Calculated properties

CsCaBiI6 (No. 149) was studied in r2SCAN+rVV10, where its electrons per atom (filled shells, Cs 5p) equals 6.0, its band centre from the valence band top (filled shells, Cs 5p) equals -7.08 eV, its electrons per atom (filled shells, Bi 6s) equals 2.0, its band centre from the valence band top (filled shells, Bi 6s) equals -9.87 eV, its electrons per atom (filled shells, Bi 6p) equals 2.3 and its electrons per atom (filled shells, I 5p) equals 5.5.
Within r2SCAN+rVV10, Rb2PbMgBr6 (No. 14) is found to have a formation energy of -1.6 eV per atom.
Zr4Ti3 (No. 176) was studied in DFT-r2SCAN, where its permittivity at 633 nm (ε1) equals -2.0 and its permittivity at 633 nm (ε2) equals 28.
Within r2SCAN+rVV10, CsNa2Pu2Br7 (No. 139) is found to have a computed whole band gap of the insulating spin of 5.00 eV.